Computed values

| Formula | Space group | System | Functional | Result |
|---|---|---|---|---|
| La6PbSn | P4/mmm, no. 123 | Ca-for-La substitution (next to 8 La, 2 Pb and 2 Sn), 8.33% Ca-doped | GGA-PBE | density of states within about 0.4 eV of the Fermi level 1.223 states/eV per atom |
| HfZrSn2S8 | Pm | - | PBE+D3(BJ) | hole mass (harmonic mean over directions) 0.595 m_e |